First-principles data

Within r²SCAN, the (001) face of AlZr$_{4}$C$_{2}$ (Cmcm) is found to have a γ$_{surf}$ of 1.87 J m-2.
The (110) face of In$_{8}$Mg$_{4}$Sr (I4/mmm) was studied in r²SCAN, where its γ$_{surf}$ equals 0.60 J m-2.
Within r²SCAN, the (331) face of PbPd$_{6}$Li (Fm$\bar{3}$m) is found to have a γ$_{surf}$ of 1.33 J m-2.
Within r²SCAN, the (310) face of OsTa$_{4}$ (I4/m) is found to have a γ$_{surf}$ of 2.81 J m-2.
Within r²SCAN, the (0001) surface of Nb2Be17 (R-3m) is found to have a γ$_{surf}$ of 2.58 J m-2.
Within r2SCAN+rVV10, the (100) face of antiperovskite PbSr$_{3}$O (Pm$\bar{3}$m) is found to have a γ$_{surf}$ of 0.94 J m-2.
Within r²SCAN, the (101) face of VUC$_{2}$ (Pnma) is found to have a γ$_{surf}$ of 2.62 J m-2.
The (211) face of Al$_{7}$Ca$_{6}$O$_{16}$ (I$\bar{4}$3d) was studied in r²SCAN, where its γ$_{surf}$ equals 1.18 J m-2.
Within r²SCAN, the (3$\bar{2}$$\bar{1}$2) face of Au$_{4}$Ca$_{3}$ (R$\bar{3}$) (remark: perhaps lowered by a distortion) is found to have a γ$_{surf}$ of 0.73 J m-2.
Within r2SCAN+rVV10, the (1$\bar{1}$0) face of PtTe$_{7}$Se$_{32}$ (P1) is found to have a γ$_{surf}$ of 0.19 J m-2.
The (102) face of ZnYPO (P4/nmm) was studied in r2SCAN+rVV10, where its γ$_{surf}$ equals 0.98 J m-2.
The (102) face of CuAg$_{2}$GeSe$_{4}$ (I$\bar{4}$2m) was studied in r2SCAN+rVV10, where its γ$_{surf}$ equals 0.50 J m-2.